Computed values

Calculations on holes in CuAlTeSe in Cc with r2SCAN with spin–orbit coupling yield a highest power factor over relaxation time (with a coefficient of at least 100 microvolt per K, 300 K) of 6.0 ×10¹⁰ W/(m K² s). Calculations on CuAlP2S6 in R3 with r2SCAN+rVV10 and r2SCAN (remark: signs depend on the cell's orientation) yield a piezoelectric stress coefficient (e11) of 0.17 C/m², a piezoelectric stress coefficient (e14) of -0.01 C/m², a piezoelectric stress coefficient (e15) of 0.06 C/m², a piezoelectric stress coefficient (e22) of -0.08 C/m², a piezoelectric stress coefficient (e31) of -0.06 C/m² and a piezoelectric stress coefficient (e33) of 0.10 C/m². Calculations on Zn2MnTa2O8 in C2/c (T = 300 K) with r2SCAN+U yield a lattice thermal conductivity of 4.1 W/(m K), an isotopically pure lattice thermal conductivity of 4.1 W/(m K), a lattice thermal conductivity in 100 nm grains of 2.8 W/(m K), a lattice thermal diffusivity of 1.5 mm²/s, an isochoric heat capacity of 2.78 MJ/(m³ K) and a heat capacity weighted anharmonic linewidth percent of frequency of 2.6. With r²SCAN, we obtain for BaCuP in P-6m2 a rms displacement along one axis at 298 K (Ba) of 0.093 Å, a rms displacement along one axis at 298 K (Cu) of 0.097 Å and a rms displacement along one axis at 298 K (P) of 0.088 Å. Calculations on Na3InCl6 in P-31c with r2SCAN+rVV10 (remark: without LO-TO splitting) yield a top optical phonon of 294 cm⁻¹. With r2SCAN+U, we obtain for double perovskite Ba2NiMoO6 (T = 300 K) a frequency below which heat is carried (50%) of 74 cm-1 and a frequency below which heat is carried (90%) of 226 cm-1. With r2SCAN with spin–orbit coupling, we obtain for conduction electrons in Ag2Sc2TiS6 in P-31m (remark: The undoped crystal's own electrons and holes change the coefficient by 10 μV/K or more up to 10¹⁸ per cm³ at 600 K and up to 10¹⁹ at 900 K, and the second set's often at heavier doping and lower temperature too. Those values, of which some even have their sign reversed, hang on the gap, and on giving electrons and holes the same relaxation time. r2SCAN usually makes a gap too narrow. HSE06 gives these bands a gap of 1.23 eV) a Seebeck coefficient at 900 K (doping 1e+18 per cm³) of 189 μV/K, a Seebeck coefficient at 900 K (doping 1e+19 per cm³) of -213 μV/K, a Seebeck coefficient at 900 K (doping 1e+20 per cm³) of -328 μV/K and a Seebeck coefficient at 900 K (doping 1e+21 per cm³) of -153 μV/K. With r2SCAN with spin–orbit coupling, we obtain for holes in SrV2O2F8 in C2/m (remark: The holes are so heavy that they may hop rather than move in bands, which the calculation assumes) a Seebeck coefficient at 300 K (doping 1e+18 per cm³) of 813 μV/K, a Seebeck coefficient at 300 K (doping 1e+19 per cm³) of 614 μV/K, a Seebeck coefficient at 300 K (doping 1e+20 per cm³) of 417 μV/K and a Seebeck coefficient at 300 K (doping 1e+21 per cm³) of 223 μV/K. With r2SCAN+rVV10, we obtain for WMoTeSe3 in P-6m2 (T = 600 K) a lattice thermal conductivity within one 100 nm grain (a) of 12 W/(m K), a lattice thermal conductivity within one 100 nm grain (b) of 12 W/(m K) and a lattice thermal conductivity within one 100 nm grain (c) of 0.33 W/(m K). Calculations on HoPS4 (holmium thiophosphate) in I4_1/acd with r²SCAN (remark: without LO-TO splitting) yield a top optical phonon of 604 cm⁻¹. Calculations on La2ZnNiO6 in R-3 with r2SCAN+U yield a rms displacement at 298 K (O, c) of 0.098 Å and a rms displacement at 298 K (O, perpendicular to c) of 0.088 Å. Calculations on Ba2YAuO6 in Fm-3m (T = 300 K) with r²SCAN yield a frequency below which heat is carried in 100 nm grains (50%) of 106 cm-1 and a frequency below which heat is carried in 100 nm grains (90%) of 284 cm-1.